First-principles data

When alpha-Ag3O4V is calculated with r2SCAN meta-GGA, the distance from silver to the closest atom in its first coordination shell is 2.158 angstrom.
We ran DFT (PBE) on monoclinic Ag6I2STe (space group C2) and found that its distance from silver to the closest atom in its first coordination shell is 2.548 angstrom and its d_max from Ag to its first coordination shell is 3.072 angstrom.